Simulation summary

1. Zn2Rh3La (space group #191): r²SCAN density of states at the Fermi energy 0.50 per eV per atom
2. CaYPtZn (space group Amm2): r²SCAN density of states at the Fermi energy 0.60 per eV per atom
3. GaHgMg2Li4 (space group #115): r²SCAN density of states at the Fermi energy 0.29 per eV per atom
4. Sc4SiC2Sb (space group #187): r²SCAN density of states at the Fermi energy 0.27 per eV per atom
5. Ga2Ag4Sr3 (space group #12): r²SCAN density of states at the Fermi energy 0.56 per eV per atom
6. SnPd2Sr (space group #166): r²SCAN density of states at the Fermi energy 0.50 per eV per atom
7. Pt2Cm5O12 (space group #12): r²SCAN density of states at the Fermi energy 0.46 per eV per atom
8. Ag2La (space group #74): r²SCAN density of states at the Fermi energy 0.80 per eV per atom
9. SnIn14Sb (space group #38): r²SCAN density of states at the Fermi energy 0.43 per eV per atom
10. ZrSi (space group Pnma): r²SCAN density of states at the Fermi energy 0.28 per eV per atom
11. ordered Ba0.25Sr0.25Ca0.5Ag (space group #166): r²SCAN density of states at the Fermi energy 0.78 per eV per atom
12. Zn3Au2Cu (space group #65): r²SCAN density of states at the Fermi energy 0.24 per eV per atom
13. AuAgHfMg (space group #216): r²SCAN density of states at the Fermi energy 0.43 per eV per atom
14. Ti3Nb2MoB4 (space group Amm2): r²SCAN density of states at the Fermi energy 0.55 per eV per atom
15. Zn4CuNiLa2 (space group #38): r²SCAN density of states at the Fermi energy 0.35 per eV per atom
16. Fe14MnCr (space group #65): r²SCAN density of states at the Fermi energy 0.68 per eV per atom
17. Ta2Fe3Se8 (space group #55): r²SCAN density of states at the Fermi energy 0.18 per eV per atom
18. IrCr3V4 (space group #123): r²SCAN density of states at the Fermi energy 0.33 per eV per atom
19. Mn4Zr4Si7 (space group #139): r²SCAN density of states at the Fermi energy 0.50 per eV per atom
20. Ca3AgGa3Si2 (space group P-62m): r²SCAN density of states at the Fermi energy 0.18 per eV per atom
21. Fe3Co2 (space group P4/mmm): r²SCAN density of states at the Fermi energy 0.34 per eV per atom
22. In2AuPd6 (space group #12): r²SCAN density of states at the Fermi energy 0.39 per eV per atom
23. NbV2 (space group Fd-3m): r²SCAN density of states at the Fermi energy 1.80 per eV per atom
24. Ni2Sr3Ge4 (space group #12): r²SCAN density of states at the Fermi energy 0.38 per eV per atom